Simulation summary

We ran vdW-DF-cx on a neutral vacant P site (Va_P) in ordered Cs0.5K0.5CdP (space group P-3m1) (supercell size: 24 atoms, reference: pure elements) (remark: doubtful: it includes the strain energy of another functional's geometry) and found that its energy of formation is 2.4 eV. When Au3InSbBi (space group P21/m) is calculated with DFT (PBEsol), the volume per atom is 22 Å3/atom. When a slab cut parallel to the (10-10) plane of Al3IrCa3Si2 (≈12-Å-thick layer with the outermost Ca substituted by Ba, indices in the ordered crystal's lattice basis) is calculated with DFT (PBEsol), the mean nearest-neighbour (NN) spacing is 2.735 Å, the thickness between the outermost atoms is 11.80 Å and the nearest-neighbour separation between a substitutional atom and the host film is 3.184 Å. When Mg2PbSe2Te (space group Cmc21) is calculated with HSE06 hybrid DFT (remark: doubtful: the result may have an error that comes from the set-up or the analysis), the electron band mass is 0.44 m₀. When Ti6Ru5Ir (space group Immm) is calculated with DFT (PBEsol), the elastic Debye temperature θ_D is 477.3 K. When a W substitutional on Lu (W_Lu) in zircon-type VLuO4 (space group I41/amd) (25% W doping) is calculated with AK13, the cell spin magnetic moment is 2.999 μB and the maximum atom-resolved spin moment is 1.856 μB. We ran HISS on PtCu6 (space group R-3m) and found that its density of states within about 0.4 eV of the Fermi energy is 0.211 states/eV per atom. When FeSrN2 (space group Cmce) is calculated with optPBE-vdW, the volume per atom is 14 Å3/atom. When Bi substituting for Y (site 1 of 2) in Y6SiS5 (space group C2/m) (1 in 18) is calculated with DFT (PBEsol), the substitution energy is 4.2 eV. When the (11-20) facet of Li2HCl (space group R-3m) (film thickness 5.0 Å) is calculated with HSE06@PBE, the E_vac − E_VBM is 5.9 eV. We ran HSE06 hybrid DFT on the (110) facet of BiFeO4 (space group I41md) (film thickness 4.8 Å) (remark: doubtful: it includes the strain energy of another functional's geometry) and found that its surface energy is 0.7 J/m². We ran DFT (PBEsol) on ordered Cd0.6Hg0.4S0.2Te0.8 (space group P1) (remark: doubtful: it relaxed to a cell whose proportions differ from the given one's by over 8%) and found that its formation energy is -0.3 eV per atom.